polar orthorhombic (Pca21) HfO2 with Sr on 6.25% of the cation sites and compensating vacancies on 3.12% of the O sites, stress-free, one quasi-random Hf30Sr2O62 cell, single domain, axis 1 the long one and 3 along the polarization as counted from fluorite
functional: r²SCAN
remark: not checked against measurements
piezoelectric constant e33: -1.26 C/m²
piezoelectric constant e31: -1.58 C/m²
piezoelectric constant e32: -1.65 C/m²
piezoelectric constant e15: -0.39 C/m²
piezoelectric constant e24: 0.44 C/m²

AlN (wurtzite), Ca content 8.33% and Zr content 8.33% of cation sites, (0001) layer biaxially strained by +1%, one quasi-random Al40Ca4Zr4N48 structure, one polar domain
functional: r²SCAN
remark: not checked against measurements
piezoelectric constant e33: 1.92 C/m²
piezoelectric constant e31: -0.57 C/m²
piezoelectric constant e15: -0.27 C/m²
substrate-clamped piezoelectric coefficient (e31,f): -1.38 C/m²

wurtzite Al0.67Sc0.33N with La on 8.33% of the cation sites, stress-free, one quasi-random Al28Sc16La4N48 cell, single domain
functional: r2SCAN+rVV10
remark: not checked against measurements
piezoelectric constant e33: 2.40 C/m²
piezoelectric constant e31: -0.63 C/m²
piezoelectric constant e15: -0.43 C/m²
substrate-clamped piezoelectric coefficient (e31,f): -1.99 C/m²

polar orthorhombic (Pca21) ZrO2 with Mg on 3.12% of the cation sites and Nb on 6.25% of the cation sites, stress-free, one quasi-random Zr29Nb2MgO64 cell, single domain, axis 1 the long one and 3 along the polarization as counted from fluorite
functional: r²SCAN
remark: not checked against measurements
piezoelectric constant e33: -1.57 C/m²
piezoelectric constant e31: -2.34 C/m²
piezoelectric constant e32: -2.03 C/m²
piezoelectric constant e15: -0.36 C/m²
piezoelectric constant e24: 0.77 C/m²

polar orthorhombic (Pca21) HfO2 with Ti on 6.25% of the cation sites, (111) film at +2% biaxial strain, one quasi-random Hf30Ti2O64 cell, single domain, axis 1 the long one and 3 along the polarization as counted from fluorite
functional: r²SCAN
remark: not checked against measurements
piezoelectric constant e33: -2.04 C/m²
piezoelectric constant e31: -4.27 C/m²
piezoelectric constant e32: -2.28 C/m²
piezoelectric constant e15: -0.83 C/m²
piezoelectric constant e24: 0.48 C/m²

silicon-doped ZrO2 in the polar Pca2_1 phase, Si on 6.25% of cation sites, (111) thin film under -2% epitaxial strain, equal biaxial, one Zr30Si2O64 SQS supercell, single-domain, Cartesian 1 along the longest lattice vector of the polar cell, 3 along +P with fluorite as the zero of polarization
functional: r²SCAN
remark: not checked against measurements; the polar phase is strongly distorted
piezoelectric constant e33: -1.96 C/m²
piezoelectric constant e31: -0.98 C/m²
piezoelectric constant e32: -1.99 C/m²
piezoelectric constant e15: -0.12 C/m²
piezoelectric constant e24: 1.22 C/m²

Pca2₁ Hf0.5Zr0.5O2 with Ba on 6.25% and Ta on 12.5% of the cation sites, zero stress, single Hf13Zr13Ta4Ba2O64 SQS, single domain, axis 1 ∥ long axis, axis 3 ∥ P (fluorite reference)
functional: PBEsol
remark: not checked against measurements
piezoelectric constant e33: -1.51 C/m²
piezoelectric constant e31: -2.13 C/m²
piezoelectric constant e32: -2.07 C/m²
piezoelectric constant e15: -0.30 C/m²
piezoelectric constant e24: 0.62 C/m²

Hf0.5Zr0.5O2:Mg (Pca2₁, 6.25% cation-site substitution, 3.12% of O sites vacant for charge balance), (001) thin film under 0% epitaxial strain, equal biaxial, one Hf15Zr15Mg2O62 SQS supercell, single-domain, Cartesian 1 along the longest lattice vector of the polar cell, 3 along +P with fluorite as the zero of polarization
functional: r2SCAN+rVV10
remark: not checked against measurements
piezoelectric constant e33: -0.73 C/m²
piezoelectric constant e31: -0.52 C/m²
piezoelectric constant e32: -1.13 C/m²
piezoelectric constant e15: 0.06 C/m²
piezoelectric constant e24: 0.76 C/m²

polar orthorhombic (Pca21) ZrO2 with Gd on 12.5% of the cation sites and F on 6.25% of the anion sites, stress-free, one quasi-random Zr28Gd4O60F4 cell, single domain, axis 1 the long one and 3 along the polarization as counted from fluorite
functional: PBEsol
remark: not checked against measurements
piezoelectric constant e33: -1.31 C/m²
piezoelectric constant e31: -1.27 C/m²
piezoelectric constant e32: -1.39 C/m²
piezoelectric constant e15: -0.18 C/m²
piezoelectric constant e24: 0.70 C/m²

wurtzite BeO with Zn on 50% of the cation sites, stress-free, one quasi-random Be24Zn24O48 cell, single domain
functional: LDA
remark: not checked against measurements
piezoelectric constant e33: 1.15 C/m²
piezoelectric constant e31: -0.46 C/m²
piezoelectric constant e15: -0.33 C/m²
substrate-clamped piezoelectric coefficient (e31,f): -0.90 C/m²

polar orthorhombic (Pca21) ZrO2 with Nb on 6.25% of the cation sites and N on 3.12% of the anion sites, stress-free, one quasi-random Zr30Nb2O62N2 cell, single domain, axis 1 the long one and 3 along the polarization as counted from fluorite
functional: PBEsol
remark: not checked against measurements
piezoelectric constant e33: -1.56 C/m²
piezoelectric constant e31: -1.90 C/m²
piezoelectric constant e32: -2.00 C/m²
piezoelectric constant e15: -0.35 C/m²
piezoelectric constant e24: 0.86 C/m²

Ga-doped wurtzite Al0.75Sc0.25N with Ga on 33.3% of cation sites, no applied stress, one SQS realization with cell contents Al20Ga16Sc12N48, uniformly poled (one domain)
functional: PBEsol
remark: not checked against measurements
piezoelectric constant e33: 1.86 C/m²
piezoelectric constant e31: -0.63 C/m²
piezoelectric constant e15: -0.29 C/m²
substrate-clamped piezoelectric coefficient (e31,f): -1.55 C/m²

polar orthorhombic (Pca21) HfO2 with Mg on 6.25% of the cation sites and compensating vacancies on 3.12% of the O sites, stress-free, one quasi-random Hf30Mg2O62 cell, single domain, axis 1 the long one and 3 along the polarization as counted from fluorite
functional: r2SCAN+rVV10
remark: not checked against measurements
piezoelectric constant e33: -0.85 C/m²
piezoelectric constant e31: -0.87 C/m²
piezoelectric constant e32: -1.08 C/m²
piezoelectric constant e15: -0.03 C/m²
piezoelectric constant e24: 0.63 C/m²

HfO2:Lu (Pca2₁, 6.25% cation-site substitution, 1.56% of O sites vacant for charge balance), zero stress, single Hf30Lu2O63 SQS, single domain, axis 1 ∥ long axis, axis 3 ∥ P (fluorite reference)
functional: r2SCAN+rVV10
remark: not checked against measurements
piezoelectric constant e33: -1.28 C/m²
piezoelectric constant e31: -1.32 C/m²
piezoelectric constant e32: -1.34 C/m²
piezoelectric constant e15: -0.18 C/m²
piezoelectric constant e24: 0.61 C/m²

B-doped wurtzite Al0.75Sc0.25N with B on 8.33% of cation sites, no applied stress, one SQS realization with cell contents Al32Sc12B4N48, uniformly poled (one domain)
functional: r2SCAN+rVV10
remark: not checked against measurements
piezoelectric constant e33: 2.25 C/m²
piezoelectric constant e31: -0.60 C/m²
piezoelectric constant e15: -0.26 C/m²
substrate-clamped piezoelectric coefficient (e31,f): -1.73 C/m²

polar orthorhombic (Pca21) Hf0.5Zr0.5O2 with Y on 6.25% of the cation sites and compensating vacancies on 1.56% of the O sites, (111) film at -2% biaxial strain, one quasi-random Hf15Zr15Y2O63 cell, single domain, axis 1 the long one and 3 along the polarization as counted from fluorite
functional: r2SCAN+rVV10
remark: not checked against measurements
piezoelectric constant e33: -1.82 C/m²
piezoelectric constant e31: -0.84 C/m²
piezoelectric constant e32: -1.68 C/m²
piezoelectric constant e15: -0.08 C/m²
piezoelectric constant e24: 0.73 C/m²